With rev-vdW-DF2, we obtain for the reaction of adsorbed Hf(NH₂)F₄ to give adsorbed Hf(HF)(NH)F₃ on a slab of HfN(100) terminated by Hf/N a N-H bond length in the transition state (breaking bond) of 2.96 Å, a d_TS(F-H), forming bond of 0.94 Å, a ν‡ (magnitude of the imaginary frequency, fixed slab) of 185 cm^-1, a q_Bader(ads) at the TS of -1.07 e and a ZPVE correction to the forward barrier height of -0.09 eV.